Calculated properties

LDA gives NbMnNi2 (I4/mmm, tetragonal) (magnetic configuration: parallel) a total magnetic moment per atom of 0.49 μ_B/atom.

PBEsol gives HfFe4Zn2Ge (P4/mmm, tetragonal) (remark: doubtful: it relaxed to a cell whose proportions differ from the given one's by over 8%) an E_form of -0.08 eV atom⁻¹.

PET-OMat-S (machine-learned potential) gives NiIrGe2 (P2_1/c, monoclinic) (-2.25% equibiaxial strain in (001), other strain components zero) an elastic strain energy of 16.26 meV atom⁻¹ and a mean in-plane stress σ_∥ (positive = tensile) of -8.319 GPa.

PBEsol gives Mn3FeNi2 (P4/mmm, tetragonal) an a-axis length of 2.851 angstrom, a length of lattice vector c of 8.434 angstrom, a mass per unit volume of 8.190 g/cm^3 and a ⟨d_NN⟩ of 2.450 angstrom.

LDA predicts that Cu3CS4 (I-42m, tetragonal) has a N(E) within ~0.2 eV of E_F of 0.632 states/eV per atom.

HSE06 predicts that Ag5PO4F2 (Amm2, orthorhombic) (ε_[100] = +3%, uniaxial) has a largest F–ligand distance in the first coordination shell of 2.657 angstrom and a ⟨ε_⊥⟩ of -1.366 %.

HSE06 predicts that Sn3O4 (P2_1/c, monoclinic) has a theoretical minimum direct band gap of 2.778 eV.

r2SCAN predicts that SrCd4Ge3 (P4/mmm, tetragonal) has a N(E) within ~0.2 eV of E_F of 0.201 states/eV per atom.